In2GaBAlSb5 [C2] by PBEsol => formation energy per atom 0.09 eV atom⁻¹
Ca3Ag [Pm-3m] by PW91 => formation energy per atom -0.06 eV atom⁻¹
PbSnO2 [Pmma] by r2SCAN+rVV10 => formation energy per atom -1.39 eV atom⁻¹
In2Ga2As3Sb [Cm] by PET-OMAD-S (machine-learned potential) => formation energy per atom -0.18 eV atom⁻¹
In3GaTe3Se [Immm] by LAK (remark: doubtful: it includes the strain energy of another functional's geometry) => formation energy per atom -0.31 eV atom⁻¹
In2GaB2AlAs6 [Cm] by r2SCAN (remark: doubtful: it includes the strain energy of another functional's geometry) => formation energy per atom -0.17 eV atom⁻¹
CaFCl [P63/mmc] by PBE => formation energy per atom -3.11 eV atom⁻¹
Li8H6O6BrCl [Pm] by PBE => formation energy per atom -1.62 eV atom⁻¹
MoPt2-type VNi2 by PBE (remark: doubtful: it includes the strain energy of another functional's geometry) => formation energy per atom -0.23 eV atom⁻¹
TiMo2Si6 [C222] by PBE (remark: doubtful: it includes the strain energy of another functional's geometry) => formation energy per atom -0.50 eV atom⁻¹
Ba2RuSnO6 [Fm-3m] by r2SCAN (remark: doubtful: it includes the strain energy of another functional's geometry) => formation energy per atom -2.19 eV atom⁻¹
Rb2SnBr3I3 [Fmm2] by PBEsol => formation energy per atom -1.21 eV atom⁻¹
ordered Hf0.2Zr0.8N [I4/m] by PBEsol => formation energy per atom -1.97 eV atom⁻¹
BiSb3Se3Te3 [Cm] by rev-vdW-DF2 => formation energy per atom -0.22 eV atom⁻¹
BiSbSTe2 [R3m], 2D form, 1 layer by r2SCAN+D3(BJ) (remark: doubtful: it includes the strain energy of another functional's geometry) => formation energy per atom -0.22 eV atom⁻¹
NaNbO3 [C2/c] by MACE-MPA-0+D3(BJ) (machine-learned potential) => formation energy per atom -2.54 eV atom⁻¹ [measured: NaNbO3 (orthorhombic, Pbcm): formation enthalpy -1287 kJ/mol (298 K)]